Simulation summary

rhombohedral caesium germanium bromide / PBE-1/2 / difference between the minimum direct gap and the fundamental gap in PBE-1/2: 0.00 eV
gallium tin tantalum oxide (GaSn2TaO8) (P2) / PBE-1/2 / difference between the minimum direct gap and the fundamental gap in PBE-1/2: 0.00 eV